According to RPA@r2SCAN, CdGeO₆Te in #149 has a ΔEf of -1.48 eV per atom. According to r2SCAN+SOC, Ag₂Ca₃Si in #123 has a ΔEf of -0.32 eV per atom. At the HSE level, Ni₅Si in #65 (remark: doubtful) shows a ΔEf of -0.29 eV per atom. At the PET-OMAD-S (machine-learned potential) level, AsRuSe in #14 shows a ΔEf of -0.46 eV per atom.